Compound & Symmetry & System & Functional & Remark & Substitutional energy [eV] \\
\hline
orthorhombic Cd$_{2}$ZnSSe$_{2}$ & Cmc2$_{1}$, No. 36 & copper on the zinc site, 1-in-6 replacement & MACE-MPA-0 (machine-learned potential) & - & 1.13 \\
monoclinic Ti$_{4}$VGe$_{3}$ & C2/c, No. 15 & manganese on the vanadium site, 1-in-4 replacement & r²SCAN & - & 0.80 \\
tetragonal Ra$_{2}$TeF$_{2}$ & I4/mmm, No. 139 & arsenic on the tellurium site, 1-in-5 replacement & HSE & doubtful: the cell's symmetry or starting geometry may have kept it from a lower structure & 2.86 \\
monoclinic K$_{2}$NaInBr$_{4}$ & P2/m, No. 10 & nickel on the indium site, 1-in-4 replacement & r²SCAN & - & 2.02 \\
Fe$_2$CeP$_2$ & I4/mmm & Li$_\text{Ce}$, 1/5 substitution & r²SCAN & - & 2.30 \\
monoclinic Sn$_{2}$Ge$_{2}$SSe$_{7}$ & Pm, No. 6 & boron on the germanium site (next to 2 S and 4 Se), 1-in-4 replacement & vdW-DF2 & - & -0.69 \\
MgZn4Te5 & I-4m2 & Ga substituting for Zn (site 1 of 2), 1 in 12 & SOGGA & doubtful: it includes the strain energy of another functional's geometry & 1.10 \\
M-YTaO$_{4}$ & C2/c, No. 15 & tin on the tantalum site, 1-in-4 replacement & r2SCAN+D3(BJ) & doubtful: it includes the strain energy of another functional's geometry & 7.24 \\
tetragonal Ca$_{2}$Zn$_{2}$In & P4/mbm, No. 127 & magnesium on the indium site, 1-in-6 replacement & HSE & - & 0.56 \\
Pd3In & Pm-3m & Sc substituting for Pd, 1 in 24 & HSE & - & -2.55 \\
paratellurite (TeO$_{2}$) & - & scandium on the tellurium site, 1-in-16 replacement & GGA-PBEsol & - & -4.76 \\
tetragonal ScMnRh$_{2}$ & P4/mmm, No. 123 & zirconium on the scandium site, 1-in-8 replacement & DFT-LDA & doubtful: it includes the strain energy of another functional's geometry & 0.27 \\